Computed values

formula	system	functional	remark	result
amorphous SiO2 with 4.1 OH per nm²	N atom (in a molecule with no bond to the surface; bonded to 2 C and Si; accepting an H bond from O) of intact adsorbed SiH2(NEt2)2, coverage 0.69 per nm²	PBEsol ΔSCF on r2SCAN+rVV10 geometries	its lab check passed, but had no case like this; one small patch, and a learned potential made the glass; the surface is metastable, as it has a lower form	N 1s XPS peak position on a binding-energy scale zeroed at the adsorbate-free surface's vacuum level and calibrated with one measured line 404.03 eV
β-Si3N4(0001) termination carrying 6.0 NH2 + 6.0 NH per nm²	surface N atom (bonded to H and Si, and to Mo of the adsorbate; donating an H bond to N; level with the adsorbate-free surface's top heavy atom) beside the adsorbed product of the step N-H* + Mo(NtBu)2(NMe2)2 → N-Mo(NtBu)2(NMe2)* + HNMe2, coverage 0.67 per nm²	HSE06 ΔSCF on r2SCAN+rVV10 geometries	its lab check passed, but had no case like this; the product may have lower forms	N 1s XPS peak position on a binding-energy scale zeroed at the adsorbate-free surface's vacuum level and calibrated with one measured line 400.88 eV; ΔE_B(N 1s) relative to the substrate line 0.45 eV